DFT results

Crystal & Case & Functional & Remark & Total formation energy of the relaxed residual defects [eV] \\
\hline
HfO2 & recoiling O atom, monoclinic baddeleyite structure, axes a < b < c, β = 99°, bonded to 3 Hf, 192-atom cell at 0 K, kicked along [1 -0.98 0.34], 17° from pointing at a bonded neighbour, on a line that passes 0.6 Å from the Hf atom 2.0 Å ahead, one trajectory after a recoil of 42.8 eV & HSE06 on r2SCAN geometries & not checked against measurements & 5.21 \\